Computed values

Task: estimate the HSE06-D3(BJ)//r2SCAN+rVV10 result for the etch step (*O)SiF3 + HF(g) → *OH + SiF4(g) (HF breaking the last Si-O back bond; once the site has reacted with 1 HF) on a-SiO2 with 4.1 F atoms/nm² (reacting Si initially has nearest neighbors F at 1.56, 1.57 and 1.57 Å and O at 1.61 Å and loses its bond to the one at 1.61 Å, 1.45 nm² cell) (remark: one edge is a state of the slab's back; one patch of a glass that a learned potential made; one site of one small amorphous model; the surface is metastable, as it has a lower form).
Answer: calculated pre-reaction bandgap of the thin slab with surface states 7.62 eV, slab HOMO energy vs. vacuum before the reaction step -9.85 eV, position of the slab's lowest empty level prior to reaction, with the vacuum level set to zero -2.23 eV, calculated electronic gap of the thin slab model at the TS geometry, counting surface states 7.61 eV, calculated electronic gap of the thin product slab (surface states included, no gas-phase products present) 7.56 eV and highest occupied eigenvalue of the reacted slab, referenced to the vacuum level, with no gas-phase products present -9.89 eV

Q: What does HSE06-D3(BJ)//r2SCAN+rVV10 give for the etch step (*N)2(*NH)ZrF + HF(g) + H2O(g) → (*N)2ZrF2···*NH2 + H2O(g) (HF adding across the Zr-N back bond (to *NH), with H2O as the proton's relay; Zr in place of the reacting Si atom; the site also has a dative bond to *NH) on β-Si3N4(0001) slab capped with 6.0 NH2/nm² and 6.0 NH/nm² (cell area 1.50 nm²)?
A: The calculated pre-reaction bandgap of the thin slab with surface states is 4.34 eV, the slab HOMO energy vs. vacuum before the reaction step is -5.15 eV, the position of the slab's lowest empty level prior to reaction, with the vacuum level set to zero is -0.80 eV, the calculated electronic gap of the thin product slab (surface states included, no gas-phase products present) is 4.49 eV, the highest occupied eigenvalue of the reacted slab, referenced to the vacuum level, with no gas-phase products present is -5.35 eV and the bottom of the slab's unoccupied states relative to vacuum at the end of the step, with any evolved gas removed is -0.86 eV.

Q: What does HSE06-D3(BJ)//r2SCAN+rVV10 give for the reaction SnCl2(g) + H* → SnHCl2* (insertion in a surface bond) at a surface Ge atom next to Ge on hydrogen-terminated Si(001)-2×1 surface (cell area 2.36 nm²) (remark: its k-points omit Γ, so the gap may be too wide)?
A: The calculated pre-reaction bandgap of the thin slab with surface states included is 2.42 eV, the slab HOMO energy vs. vacuum before reaction is -5.62 eV, the slab ε_LUMO referenced to the vacuum level (before reaction) is -3.20 eV, the calculated E_gap (thin slab, incl. surface states, TS) is 1.67 eV and the calculated post-reaction bandgap of the thin slab with surface states included and the products still adsorbed is 2.42 eV.

Q: What does HSE06-D3(BJ)//r2SCAN+rVV10 give for the etch step F2(g) → F (on a further Si) + F (on the site's own Si), with the surface's Si-Si (the named bond) parted (the first reaction of F2 near the Si-Si back bond of (*O)(*Si)(*SiH)SiH; O inserted in one of its back bonds) on silicon (100) surface in the 2×1 reconstruction with one hydrogen atom at each end of every dimer (cell area 1.18 nm²) (remark: its k-points omit Γ, so the gap may be too wide)?
A: The calculated pre-reaction bandgap of the thin slab with surface states is 2.29 eV, the slab HOMO energy vs. vacuum before the reaction step is -5.59 eV, the position of the slab's lowest empty level prior to reaction, with the vacuum level set to zero is -3.31 eV and the calculated bandgap of the thin slab with surface states in the adsorbed-product configuration is 1.03 eV.

Q: What does HSE06-D3(BJ)//r2SCAN+rVV10 give for a neutral C atom on Si's site in clean Si(001)-2×1, strained by −1.5% in its plane (cell area 2.29 nm²) (remark: its k-points omit Γ, so the gap may be too wide)?
A: The calculated gap of the thin slab with its surface states (with C in the sixth atomic layer) is 1.02 eV, the highest occupied level of the slab (with C in the sixth atomic layer, relative to vacuum) is -5.49 eV, the lowest unoccupied level of the slab (with C in the sixth atomic layer, relative to vacuum) is -4.46 eV, the calculated gap of the thin slab with its surface states (with C in the ninth atomic layer) is 1.03 eV, the highest occupied level of the slab (with C in the ninth atomic layer, relative to vacuum) is -5.49 eV and the lowest unoccupied level of the slab (with C in the ninth atomic layer, relative to vacuum) is -4.46 eV.

Task: estimate the r2SCAN+rVV10 result for the etch step SF4(g) → F (on 1 Al) + SF3 (near the surface, with no covalent bond to it), where the SF3 is held as a cation (SF4 breaking its S-F bond) on Al2O3(0001) (α phase, clean surface) (cell area 1.37 nm²).
Answer: calculated pre-reaction bandgap of the thin slab with surface states 5.36 eV, calculated electronic gap of the thin slab model at the TS geometry, counting surface states 3.28 eV and calculated bandgap of the thin slab with surface states in the adsorbed-product configuration 3.87 eV

Q: What does HSE06-D3(BJ)//r2SCAN+rVV10 give for the etch step *GaF2 + HCl(g) → *GaF2-Cl + H (on 1 F) (HCl splitting its H-Cl bond) on fluorinated β-Ga2O3(010), with 2.9 terminal F and 8.7 bridging F per nm² (at a site with one Ga that starts bonded to F at 1.75, F at 1.99, O at 1.87, O at 1.87 and O at 2.05 Å, 1.37 nm² cell) (remark: the surface is metastable, as it has a lower form)?
A: The calculated pre-reaction bandgap of the thin slab with surface states is 4.51 eV, the slab HOMO energy vs. vacuum before the reaction step is -9.85 eV and the position of the slab's lowest empty level prior to reaction, with the vacuum level set to zero is -5.34 eV.

Task: estimate the HSE06-D3(BJ)//r2SCAN+rVV10 result for the etch step HF(g) → F (on 1 Zr) + H (on 1 O) (HF splitting its H-F bond, starting over Zr and O) on fluorinated monoclinic ZrO2(-111), with 18.0 F per nm² (cell area 1.33 nm²) (remark: a surface atom is also pulled from its site; the product has a lower form; the surface is metastable, as it has a lower form).
Answer: calculated bandgap of the thin slab with surface states in the adsorbed-product configuration 5.71 eV

Q: What does HSE06-D3(BJ)//r2SCAN+rVV10 give for the etch step (*Ge)(*GeH)2GeH + HF(g) + NH3(g) → (*Ge)(*GeH)2GeF + H2(g) + NH3(g) (HF replacing H, with NH3 as the proton's relay) on (110)-oriented germanium in which every top surface atom carries one H atom (cell area 1.36 nm²) (remark: its k-points omit Γ, so the gap may be too wide)?
A: The calculated pre-reaction bandgap of the thin slab with surface states is 2.47 eV, the slab HOMO energy vs. vacuum before the reaction step is -5.15 eV, the position of the slab's lowest empty level prior to reaction, with the vacuum level set to zero is -2.68 eV, the calculated electronic gap of the thin slab model at the TS geometry, counting surface states is 2.34 eV, the calculated electronic gap of the thin product slab (surface states included, no gas-phase products present) is 2.48 eV and the highest occupied eigenvalue of the reacted slab, referenced to the vacuum level, with no gas-phase products present is -5.36 eV.

Task: estimate the HSE06-D3(BJ)//r2SCAN+rVV10 result for the reaction P2(g) → P2* (adsorption of a growth species) on hydrogen-covered GaP(001)-(2×2) surface (one H on each dimer, 1.18 nm² cell) (remark: its k-points omit Γ, so the gap may be too wide).
Answer: calculated gap of the thin slab with its surface states (before adsorption) 2.46 eV, highest occupied level of the slab (before adsorption, relative to vacuum) -5.35 eV, lowest unoccupied level of the slab (before adsorption, relative to vacuum) -2.90 eV, calculated gap of the thin slab with its surface states (with the molecule adsorbed) 1.77 eV, highest occupied level of the slab (with the molecule adsorbed, relative to vacuum) -5.39 eV and lowest unoccupied level of the slab (with the molecule adsorbed, relative to vacuum) -3.63 eV